DFT results

When the (010) surface of AgTeI (C2/m) (4.2 Å film) is calculated with LDA, the theoretical band gap is 0.22 eV.
We ran PET-OMat-S (machine-learned potential) on Sb substituting for Se (site 1 of 2) in MgGaAlSe2Te2 (P1) (1 in 10) and found that its substitution energy is 2.12 eV.